Calculations on the reaction Rh(CH2CHCHCH2)(Cp)* → Rh(CH2CHCHCH2)* + (Cp)* on Rh(111) precovered with 7.6 CO per nm² (supercell area of 1.57 nm²) with RPBE//rev-vdW-DF2 (remark: the top lies below the separated reactants or products) yield an energy of the transition state relative to the gas-phase reactant of 1.12 eV and an energy of the transition state less that on the clean surface, both relative to the gas of 1.72 eV.

Calculations on the reaction N2H4* → NH2NH* + H* on Ir(211) precovered with 1.6 (Cp) per nm² (1.82 nm² cell) with r²SCAN+rVV10//rev-vdW-DF2 (remark: the same calculation in rev-vdW-DF2 missed its lab check on clean surfaces' barriers; any barrier to entering the layer is left out) yield an energy of the transition state relative to the gas-phase reactant of -1.23 eV.

With RPBE//rev-vdW-DF2, we obtain for AlCl3* → AlCl2* + Cl* on I-precovered, Al-terminated Al3Ti(110) (6.4 I/nm²) (slab cell with a surface area of 1.4 nm²) (remark: the layer has a lower arrangement that the search missed; the saddle has no imaginary mode on a rigid slab; getting through the layer probably has a higher barrier; the saddle is mainly another motion than the bond's breaking) an energy of the transition state relative to the gas-phase reactant of 2.42 eV.

Calculations on the reaction H2O2* → OOH* + H* on Mo(110) precovered with 2.7 CH2CHCH2 per nm² (1.12 nm² cell) with r²SCAN+rVV10//rev-vdW-DF2 (remark: the same calculation in rev-vdW-DF2 missed its lab check on clean surfaces' barriers; only an estimate, as no saddle converged; a reactant or product has no intact minimum) yield an energy of the transition state relative to the gas-phase reactant of -0.50 eV.

With rev-vdW-DF2, we obtain for the reaction Ru(CH2CHCHCH2)(PhEt)* → Ru(CH2CHCHCH)(PhEt)* + H* on Ru(0001) precovered with 0.6 PhEt per nm² (1.59 nm² cell, PhEt: ethylbenzene) (remark: this method missed its lab check on clean surfaces' barriers) an energy of the transition state relative to the gas-phase reactant of -2.88 eV and an energy of the transition state less that on the clean surface, both relative to the gas of 0.19 eV.

With rev-vdW-DF2, we obtain for the reaction Co(Me-amd)2* → Co(Me-amd)* + Me-amd* on Co/Si-terminated CoSi(100) precovered with 14.1 Si per nm² (1.56 nm² cell, Me-amd: N,N'-dimethylacetamidinate) (remark: this method missed its lab check on clean surfaces' barriers; the barrier may be far too high, as the path may not begin at the reactant's lowest pose; the surface itself rearranges; the saddle is mainly another motion than the bond's breaking; DFT didn't follow the whole path) an energy of the transition state relative to the gas-phase reactant of -2.84 eV.

Calculations on the reaction Ti(N(CH3)2)2Cl2* → Ti(N(CH3)2)2Cl* + Cl* on Si-terminated C54-TiSi2(111) precovered with 13.9 H per nm² (supercell area of 1.36 nm²) with r²SCAN+rVV10//rev-vdW-DF2 (remark: the same calculation in rev-vdW-DF2 missed its lab check on clean surfaces' barriers; the surface itself rearranges; may include a further rebuilding of the surface; any barrier to entering the layer is left out) yield an energy of the transition state relative to the gas-phase reactant of 0.40 eV.

With rev-vdW-DF2, we obtain for the elementary step AlI$_3$* → AlI$_2$* + I* on CoAl(110) (Al/Co termination, Cl precoverage 6.6 nm⁻²) (supercell area of 0.91 nm²) (remark: this method missed its lab check on clean surfaces' barriers; the saddle has no imaginary mode on a rigid slab; the layer rearranges into a higher form than its reference, and a lower one may exist; any barrier to entering the layer is left out) an energy of the transition state relative to the gas-phase reactant of -0.72 eV.